DFT results

r2SCAN meta-GGA gives an O atom (bonded to 1 In, 1 Ga and 1 Zn; 3.75 Å from the defect) at interstitial H (charge -1; as H on metal; nearest metals Ga at 1.7 Å, Zn at 1.8 Å, Zn at 2.3 Å, Ga at 2.4 Å and Ga at 3.5 Å) in amorphous In-Ga-Zn-O (In:Ga:Zn = 1:1:2) (remark: not checked against measurements; a learned potential made the glass; usually not the lowest form at this charge; without the cell's charged background, about 0.2 eV higher per unit of positive charge; with the core hole its sign may differ) an initial-state O 1s core-level binding energy shift relative to the O average in the defect-free film of -0.29 eV and an O 1s BE shift (initial state only, same atom, defective minus pristine) of 0.08 eV.